* zinc-blende CdTe (F-43m): GW (G₀W₀@PBEsol) calculated energy gap 1.38 eV [expt.: band gap = 1.47 eV (zinc blende, 298 K)]